First-principles data

crystal; symmetry; case; method; volume [Å³ per atom]
AsSScSe3; P1, no. 1; -; r2SCAN; 27
Cs4I5Li; R-3m, no. 166; -; r2SCAN; 52
AtH2Li3; I4/mmm, no. 139; -; PBEsol; 15
GeSi3; P2/m, no. 10; -; r2SCAN; 21
C2InO6Rb; R-3, no. 148; -; HSE06; 14
InN4Sc3; Pm-3m, no. 221; P = 1.5 GPa; PBEsol; 11
CdOSc3; Pm-3m, no. 221; -; BLYP; 18
MgSeTeZn; R3m, no. 160; biaxially strained by +0.8% in the (0001) plane; r2SCAN; 28
Cd3O4Zn; P-43m, no. 215; biaxially strained by -1% in the (110) plane; WC; 15
stannite copper manganese tin sulfide; I-42m, no. 121; biaxially strained by +1.5% in the (110) plane; PBEsol; 20
Ag2GeTe4Zn; I-4, no. 82; -; PBEsol; 30
PbSeSn4Te4; I4mm, no. 107; biaxially strained by +1% in the (100) plane; MACE-MPA-0 (machine-learned potential); 33